Relaxed structures from a DFT study of interstitial Na at the perfect screw dislocation in CdTe (F-43m)

They can include metastable forms and reference structures, such as a clean host or a free molecule. Learned potentials proposed many of the starting structures, and made any amorphous part.

The defect in the dipole's cell (Cd288NaTe288), relaxed in r2SCAN:
577
Lattice="24.4714 -22.6404 2.3182 23.7863 22.6404 -2.3204 0 0 18.5481" pbc="T T T"
Cd 33.027 11.859 -0.908
Cd 30.337 8.075 -0.785
Cd 16.937 11.726 -0.829
Te 16.94 14.561 -0.774
Te 27.671 7.108 -0.653
Te 22.305 10.816 -0.658
Te 30.35 10.908 -0.723
Cd 22.295 7.98 -0.648
Cd 24.973 11.787 -0.623
Te 24.968 14.621 -0.481
Cd 19.606 15.511 -0.534
Cd 27.635 15.593 -0.529
Te 19.563 18.338 -0.231
Te 27.581 18.422 -0.25
Cd 22.22 19.321 -0.172
Te 2.285 -0.471 0.218
Cd 45.158 0.419 0.315
Cd 4.941 0.51 0.274
Cd 30.571 -3.218 0.375
Te 42.494 -0.565 0.437
Cd 14.455 -3.306 0.482
Te 10.302 -0.439 0.502
Te 4.897 3.336 0.545
Cd 7.563 4.285 0.748
Te 36.154 -4.293 0.815
Cd 39.836 4.219 0.794
Te 7.562 7.12 0.806
Cd 36.099 -7.123 1.013
Te 39.743 7.054 0.971
Te 37.051 3.517 1.113
Cd 10.247 8.014 1.084
Cd 34.37 8.051 1.231
Cd 12.931 11.747 1.173
Te 12.942 3.245 1.292
Te 15.606 7.017 1.346
Cd 11.917 -6.96 1.401
Cd 12.922 0.409 1.402
Te 34.365 10.889 1.384
Cd 15.624 4.177 1.534
Te 31.69 7.138 1.523
Te 18.289 10.787 1.494
Te 9.245 -7.945 1.603
Cd 31.67 4.314 1.599
Cd 18.282 7.95 1.553
Cd 28.994 11.834 1.608
Te 11.932 -4.126 1.72
Te 20.986 3.251 1.736
Te 23.65 7.058 1.675
Cd 26.316 8.03 1.668
Te 26.326 10.865 1.689
Cd 20.959 11.743 1.658
Te 29.016 3.341 1.773
Cd 23.648 4.224 1.803
Te 20.955 14.578 1.778
Te 28.993 14.668 1.772
Cd 23.62 15.55 1.848
Cd 38.631 -3.518 1.905
Te 18.351 -0.565 1.857
Te 34.279 -0.471 1.878
Cd 36.717 0.923 1.868
Cd 6.456 -3.234 1.966
Cd 21.008 0.419 1.986
Cd 29.028 0.522 2.036
Te 26.387 -0.477 2.084
Te 23.567 18.377 2.127
Cd 26.227 19.359 2.093
Te 23.88 -4.265 2.493
Cd 18.521 -3.348 2.524
Cd 26.536 -3.291 2.524
Te 46.531 -0.51 2.6
Te 6.287 -0.445 2.574
Cd 0.934 0.471 2.554
Te 31.964 -4.182 2.699
Cd 24.004 -18.416 2.827
Cd 23.948 -7.092 2.784
Te 15.869 -4.298 2.807
Cd 41.081 0.374 2.793
Cd 8.933 0.532 2.825
Te 21.333 -19.387 2.892
Te 26.666 -11.777 2.948
Te 21.284 -8.056 2.855
Te 29.332 -7.98 2.864
Cd 34.656 -3.302 2.93
Te 23.993 -15.581 2.96
Cd 26.664 -14.616 2.971
Cd 21.3 -10.888 2.979
Cd 29.339 -10.822 3.033
Cd 32.005 -7.034 3.007
Cd 18.639 -14.659 3.084
Te 18.626 -11.828 3.146
Cd 15.92 -7.116 3.104
Te 41.095 3.211 3.09
Te 8.918 3.355 3.077
Te 38.457 -0.725 3.184
Te 34.712 -11.783 3.255
Cd 38.412 8.028 3.32
Te 37.419 -8.054 3.369
Te 11.589 7.051 3.427
Cd 13.254 -10.806 3.501
Cd 35.665 4.385 3.504
Te 14.272 10.802 3.516
Cd 11.593 4.209 3.578
Te 35.699 7.185 3.577
Te 13.251 -7.969 3.677
Cd 14.273 7.963 3.653
Cd 33.027 11.856 3.726
Te 14.307 -0.656 3.844
Cd 16.949 11.714 3.807
Cd 40.083 -7.149 3.867
Cd 7.882 -7.019 3.947
Te 16.956 3.205 3.88
Te 33.033 3.359 3.898
Te 19.628 7.011 3.883
Cd 30.336 8.078 3.853
Te 30.349 10.91 3.913
Te 16.956 14.549 3.871
Cd 19.623 4.172 4.036
Te 27.671 7.107 3.983
Cd 22.295 7.979 3.987
Te 22.307 10.815 3.977
Cd 24.974 11.787 4.013
Cd 16.95 0.358 4.128
Te 25.004 3.297 4.132
Cd 27.662 4.275 4.092
Cd 19.619 15.509 4.103
Cd 27.636 15.595 4.107
Te 40.061 -4.319 4.206
Te 7.82 -4.183 4.248
Cd 10.465 -3.176 4.163
Te 24.97 14.621 4.155
Te 22.377 -0.513 4.333
Cd 32.946 0.547 4.252
Cd 42.718 -3.34 4.424
Te 30.337 -0.464 4.386
Cd 25.032 0.469 4.383
Te 19.573 18.335 4.409
Te 27.585 18.424 4.386
Cd 22.229 19.32 4.465
Cd 22.529 -3.321 4.793
Te 2.289 -0.469 4.85
Te 19.875 -4.298 4.856
Te 27.897 -4.233 4.866
Cd 45.162 0.425 4.943
Cd 4.944 0.512 4.908
Cd 30.554 -3.262 4.972
Te 25.355 -19.341 5.134
Te 25.298 -8.025 5.114
Cd 14.451 -3.306 5.116
Te 42.496 -0.556 5.058
Te 10.304 -0.439 5.138
Cd 19.989 -18.461 5.233
Cd 28.021 -18.371 5.184
Cd 19.938 -7.12 5.171
Cd 27.964 -7.064 5.165
Te 4.898 3.338 5.181
Te 28.015 -15.536 5.292
Cd 22.641 -14.661 5.284
Te 22.642 -11.824 5.296
Cd 25.311 -10.861 5.261
Te 36.092 -4.177 5.339
Te 19.968 -15.623 5.389
Cd 30.687 -14.583 5.429
Te 30.693 -11.744 5.365
Te 17.272 -8.058 5.416
Te 33.373 -7.965 5.352
Cd 39.748 4.2 5.43
Cd 7.564 4.289 5.384
Te 7.564 7.124 5.441
Cd 17.281 -10.888 5.476
Cd 33.375 -10.813 5.547
Cd 36.052 -7.02 5.61
Cd 37.079 0.41 5.61
Te 39.731 7.035 5.613
Te 37.062 3.255 5.684
Cd 10.249 8.02 5.719
Te 14.598 -11.777 5.794
Cd 12.921 11.785 5.795
Te 12.944 3.243 5.929
Cd 34.342 8.098 5.93
Cd 11.916 -6.959 6.038
Cd 12.923 0.407 6.04
Te 15.611 7.009 5.996
Te 34.357 10.923 6.041
Te 18.295 10.78 6.135
Te 9.244 -7.946 6.24
Cd 15.627 4.169 6.177
Cd 31.668 4.308 6.223
Te 31.678 7.138 6.163
Cd 18.288 7.944 6.192
Cd 28.993 11.839 6.244
Te 23.649 7.06 6.312
Cd 26.315 8.032 6.302
Te 26.326 10.867 6.326
Cd 20.963 11.739 6.297
Te 11.929 -4.126 6.357
Te 20.984 3.252 6.373
Te 29.011 3.339 6.413
Cd 23.646 4.226 6.438
Te 20.961 14.573 6.417
Te 28.992 14.672 6.41
Cd 38.615 -3.315 6.508
Te 18.347 -0.564 6.493
Te 34.44 -0.448 6.461
Cd 23.625 15.548 6.486
Cd 6.46 -3.232 6.604
Cd 21.003 0.421 6.62
Te 26.375 -0.477 6.729
Cd 29.017 0.516 6.696
Cd 26.233 19.359 6.731
Te 23.573 18.376 6.764
Te 23.879 -4.267 7.128
Cd 18.514 -3.348 7.154
Cd 26.536 -3.289 7.157
Te 46.537 -0.51 7.226
Te 6.292 -0.442 7.207
Cd 0.939 0.472 7.187
Te 31.925 -4.2 7.328
Cd 23.945 -7.094 7.42
Te 15.864 -4.297 7.442
Cd 41.116 0.37 7.428
Te 21.338 -19.385 7.535
Cd 24.007 -18.415 7.466
Te 21.282 -8.061 7.492
Te 29.328 -7.983 7.501
Cd 34.561 -3.194 7.457
Cd 8.937 0.535 7.46
Te 23.994 -15.581 7.597
Cd 26.664 -14.616 7.608
Te 26.665 -11.779 7.586
Cd 21.295 -10.895 7.616
Cd 32.006 -7.044 7.643
Cd 18.629 -14.677 7.722
Cd 29.336 -10.822 7.668
Cd 15.919 -7.115 7.742
Te 41.09 3.213 7.708
Te 8.92 3.358 7.713
Te 18.622 -11.842 7.782
Te 38.473 -0.663 7.766
Te 34.712 -11.776 7.89
Te 37.4 -8.014 7.956
Cd 35.707 4.242 8.034
Cd 38.391 8.014 7.955
Cd 13.257 -10.801 8.142
Te 11.591 7.055 8.062
Te 14.262 10.824 8.14
Cd 11.595 4.212 8.213
Te 35.711 7.079 8.181
Te 13.251 -7.964 8.316
Cd 14.269 7.983 8.287
Cd 16.946 11.713 8.441
Cd 33.02 11.873 8.385
Cd 40.07 -7.152 8.492
Te 14.307 -0.656 8.484
Te 16.959 3.202 8.522
Te 33.038 3.36 8.517
Te 19.631 7.008 8.525
Cd 30.326 8.086 8.486
Te 16.951 14.547 8.495
Cd 7.883 -7.019 8.585
Te 27.664 7.111 8.621
Cd 22.298 7.978 8.627
Te 22.308 10.815 8.619
Te 30.345 10.918 8.551
Cd 19.626 4.17 8.676
Cd 27.657 4.28 8.723
Cd 24.975 11.787 8.652
Cd 19.615 15.503 8.737
Cd 27.636 15.596 8.747
Te 40.047 -4.327 8.778
Cd 10.466 -3.175 8.802
Cd 16.952 0.355 8.769
Cd 33.047 0.538 8.762
Te 24.999 3.301 8.769
Te 24.97 14.621 8.796
Te 7.82 -4.181 8.887
Te 22.367 -0.512 8.97
Te 30.403 -0.444 9.007
Cd 25.019 0.474 9.021
Te 19.572 18.33 9.034
Te 27.583 18.424 9.028
Cd 42.697 -3.352 9.055
Cd 22.229 19.316 9.099
Cd 22.504 -3.322 9.412
Te 19.856 -4.305 9.488
Te 27.898 -4.225 9.5
Te 2.298 -0.469 9.48
Cd 4.953 0.514 9.543
Cd 30.553 -3.237 9.598
Cd 45.184 0.429 9.573
Te 25.298 -8.023 9.75
Te 42.526 -0.564 9.685
Te 25.358 -19.341 9.773
Cd 28.024 -18.371 9.822
Cd 19.932 -7.127 9.806
Cd 27.962 -7.056 9.796
Te 36.083 -4.164 9.835
Cd 14.455 -3.306 9.757
Te 10.302 -0.437 9.777
Te 4.902 3.339 9.818
Cd 19.977 -18.458 9.87
Te 28.016 -15.536 9.929
Cd 22.642 -14.66 9.921
Te 22.642 -11.823 9.933
Cd 25.312 -10.859 9.898
Te 19.969 -15.621 10.027
Te 30.693 -11.744 10.001
Te 33.374 -7.964 9.989
Cd 7.566 4.29 10.021
Cd 30.689 -14.583 10.066
Cd 17.274 -10.9 10.11
Te 17.266 -8.068 10.052
Cd 37.048 0.444 10.143
Cd 39.762 4.195 10.054
Te 7.565 7.125 10.078
Cd 33.374 -10.811 10.184
Cd 36.051 -7.002 10.216
Te 39.731 7.033 10.245
Te 37.07 3.27 10.307
Te 14.591 -11.791 10.431
Cd 10.252 8.019 10.355
Cd 12.917 11.806 10.425
Cd 34.372 8.049 10.523
Te 12.943 3.246 10.567
Te 15.608 7.017 10.627
Cd 11.917 -6.956 10.678
Cd 12.922 0.41 10.678
Te 34.365 10.886 10.666
Cd 15.626 4.176 10.812
Cd 31.664 4.329 10.821
Te 31.684 7.153 10.788
Cd 18.286 7.948 10.829
Te 18.291 10.784 10.772
Te 9.242 -7.933 10.885
Cd 26.314 8.033 10.944
Cd 20.96 11.741 10.934
Cd 28.992 11.837 10.886
Te 11.932 -4.123 10.995
Te 20.986 3.25 11.014
Te 29.015 3.345 11.04
Te 23.649 7.058 10.953
Te 26.324 10.867 10.967
Te 28.991 14.671 11.05
Cd 38.607 -3.33 11.06
Te 18.349 -0.568 11.135
Te 34.439 -0.448 11.071
Cd 23.648 4.225 11.08
Te 20.955 14.576 11.056
Cd 23.619 15.55 11.124
Cd 6.459 -3.232 11.243
Cd 21.004 0.418 11.264
Cd 29.037 0.52 11.295
Te 26.386 -0.464 11.354
Te 23.565 18.378 11.405
Cd 26.225 19.36 11.37
Cd 26.475 -3.279 11.747
Te 23.838 -4.274 11.752
Cd 18.521 -3.351 11.8
Te 6.288 -0.442 11.849
Cd 0.961 0.474 11.82
Te 46.563 -0.511 11.851
Te 31.938 -4.185 11.953
Cd 34.606 -3.209 11.988
Cd 41.135 0.375 12.034
Cd 24.006 -18.414 12.102
Te 21.277 -8.064 12.129
Te 29.327 -7.981 12.133
Cd 23.94 -7.1 12.055
Te 15.868 -4.3 12.082
Cd 8.934 0.535 12.1
Te 21.337 -19.383 12.168
Te 23.995 -15.58 12.234
Cd 26.665 -14.615 12.245
Te 26.666 -11.777 12.223
Cd 21.291 -10.897 12.252
Cd 29.339 -10.823 12.305
Cd 31.997 -7.031 12.268
Te 38.491 -0.666 12.261
Te 41.089 3.214 12.345
Cd 18.625 -14.677 12.358
Te 18.619 -11.842 12.419
Cd 15.919 -7.119 12.379
Te 8.92 3.358 12.351
Te 34.715 -11.778 12.523
Te 37.382 -7.99 12.584
Cd 38.399 8.015 12.587
Cd 35.731 4.248 12.659
Te 11.59 7.057 12.7
Cd 13.253 -10.807 12.777
Te 35.719 7.082 12.815
Te 14.259 10.829 12.766
Cd 11.594 4.214 12.851
Cd 14.268 7.987 12.919
Te 13.251 -7.97 12.952
Cd 33.029 11.854 13.006
Cd 40.067 -7.177 13.123
Te 14.307 -0.657 13.12
Te 33.034 3.429 13.137
Cd 30.337 8.077 13.125
Cd 16.943 11.718 13.078
Te 16.944 14.553 13.136
Cd 7.879 -7.014 13.23
Te 16.958 3.204 13.157
Te 19.628 7.012 13.162
Te 30.35 10.91 13.189
Cd 33.004 0.629 13.275
Cd 19.624 4.173 13.314
Te 27.671 7.109 13.259
Cd 22.295 7.979 13.265
Te 22.305 10.816 13.256
Cd 24.972 11.788 13.291
Te 40.044 -4.344 13.351
Cd 10.466 -3.174 13.44
Cd 16.95 0.357 13.406
Te 25.006 3.297 13.408
Cd 27.663 4.278 13.355
Te 24.966 14.622 13.433
Cd 19.608 15.513 13.375
Cd 27.633 15.595 13.385
Te 7.819 -4.178 13.527
Te 22.379 -0.514 13.61
Te 30.402 -0.436 13.627
Cd 42.699 -3.366 13.682
Cd 25.032 0.468 13.658
Te 19.554 18.338 13.68
Te 27.58 18.424 13.664
Cd 22.211 19.322 13.736
Te 19.872 -4.301 14.134
Te 27.788 -4.25 14.102
Cd 22.526 -3.322 14.072
Cd 30.399 -3.25 14.129
Te 2.288 -0.469 14.13
Cd 45.224 0.431 14.194
Cd 4.944 0.512 14.185
Te 42.571 -0.566 14.272
Te 25.362 -19.339 14.408
Te 25.288 -8.032 14.387
Cd 19.935 -7.124 14.445
Cd 27.957 -7.08 14.433
Te 36.134 -4.129 14.418
Cd 14.454 -3.307 14.393
Te 10.302 -0.437 14.414
Cd 19.978 -18.461 14.507
Cd 28.027 -18.369 14.458
Cd 25.304 -10.867 14.533
Te 4.9 3.338 14.456
Te 28.019 -15.534 14.565
Cd 22.639 -14.663 14.557
Te 22.636 -11.826 14.569
Te 30.695 -11.741 14.639
Te 33.378 -7.97 14.606
Te 19.967 -15.623 14.662
Cd 30.691 -14.581 14.702
Cd 17.276 -10.897 14.748
Te 17.269 -8.066 14.689
Cd 37.184 0.393 14.668
Cd 39.753 4.194 14.691
Cd 7.565 4.29 14.658
Te 7.565 7.125 14.715
Cd 33.381 -10.823 14.821
Cd 36.034 -6.971 14.853
Te 37.068 3.229 14.934
Te 39.731 7.03 14.881
Cd 10.25 8.022 14.994
Te 14.594 -11.79 15.067
Cd 12.919 11.81 15.052
Te 12.943 3.246 15.203
Cd 34.375 8.052 15.155
Cd 11.916 -6.96 15.313
Cd 12.922 0.409 15.314
Te 15.607 7.019 15.259
Te 34.367 10.886 15.301
Cd 15.625 4.178 15.447
Te 31.69 7.143 15.433
Te 18.286 10.79 15.411
Te 9.245 -7.948 15.517
Cd 31.664 4.317 15.48
Cd 18.283 7.953 15.466
Cd 28.995 11.834 15.521
Te 11.932 -4.127 15.632
Te 20.987 3.251 15.649
Te 23.651 7.059 15.589
Cd 26.316 8.031 15.579
Te 26.326 10.866 15.602
Cd 20.956 11.745 15.571
Cd 38.788 -3.275 15.656
Cd 33.98 -3.043 15.705
Te 34.41 -0.271 15.662
Te 29.015 3.342 15.681
Cd 23.649 4.225 15.715
Te 20.95 14.579 15.691
Te 28.992 14.668 15.684
Te 18.351 -0.566 15.769
Cd 23.615 15.551 15.761
Cd 6.455 -3.231 15.881
Cd 21.007 0.419 15.899
Cd 29.035 0.52 15.92
Te 26.395 -0.477 15.996
Te 23.56 18.379 16.037
Cd 26.221 19.358 16.006
Te 23.877 -4.266 16.41
Cd 18.52 -3.349 16.436
Cd 26.535 -3.287 16.45
Te 31.692 -4.27 16.52
Te 46.529 -0.51 16.514
Te 6.287 -0.442 16.487
Cd 0.933 0.468 16.469
Cd 41.256 0.372 16.635
Cd 24.009 -18.413 16.738
Cd 23.944 -7.094 16.696
Te 15.868 -4.299 16.719
Cd 8.934 0.534 16.737
Te 21.341 -19.382 16.804
Te 21.281 -8.061 16.767
Te 29.316 -7.997 16.776
Te 38.631 -0.692 16.774
Te 23.994 -15.58 16.87
Cd 26.665 -14.621 16.882
Te 26.658 -11.784 16.859
Cd 21.292 -10.894 16.89
Cd 29.329 -10.837 16.944
Cd 32.014 -7.122 16.906
Cd 18.627 -14.677 16.994
Cd 15.92 -7.117 17.016
Te 41.096 3.21 16.974
Te 8.919 3.358 16.988
Te 18.62 -11.842 17.056
Te 34.714 -11.773 17.167
Te 37.387 -7.986 17.206
Cd 38.396 8.013 17.22
Cd 35.695 4.225 17.252
Te 11.59 7.056 17.337
Cd 13.255 -10.807 17.413
Te 35.718 7.066 17.443
Te 14.256 10.83 17.401
Cd 11.593 4.213 17.488
Te 13.251 -7.971 17.588
Cd 14.268 7.988 17.552
Cd 40.067 -7.138 17.759
Te 14.308 -0.656 17.757
Te 16.958 3.205 17.791
Te 33.032 3.392 17.799
Te 19.628 7.012 17.796
Cd 7.882 -7.02 17.859
Cd 19.624 4.173 17.948
Te 40.04 -4.328 18.049
Cd 16.951 0.357 18.041
Cd 32.97 0.595 18.048
Te 25.006 3.297 18.044
Cd 27.662 4.277 17.998
Cd 10.466 -3.176 18.075
Na 36.066 -1.583 18.056
Te 7.82 -4.183 18.161
Te 22.38 -0.514 18.244
Cd 42.676 -3.358 18.337
Te 30.375 -0.449 18.274
Cd 25.034 0.469 18.293
Cd 22.523 -3.322 18.707
Te 19.871 -4.301 18.769
Te 27.915 -4.223 18.785
Te 25.357 -19.343 19.046
Te 25.301 -8.02 19.024
Cd 19.981 -18.451 19.141
Cd 28.022 -18.374 19.096
Cd 19.934 -7.124 19.082
Cd 27.967 -7.058 19.079
Te 28.015 -15.539 19.203
Cd 22.646 -14.656 19.194
Te 22.644 -11.819 19.206
Cd 25.313 -10.856 19.173
Te 19.972 -15.615 19.299
Cd 30.688 -14.589 19.341
Te 30.689 -11.749 19.276
Te 17.269 -8.066 19.326
Te 33.382 -7.971 19.273
Cd 17.275 -10.898 19.384
Cd 33.369 -10.818 19.462
Te 14.592 -11.792 19.704
